compound; symmetry; functional; result
Os2Lu2O7 pyrochlore; -; MACE-MPA-0 (machine-learned potential); bulk modulus K 180 GPa
NbRu3; P63/mmc; r2SCAN; V/N 14.5 A^3/atom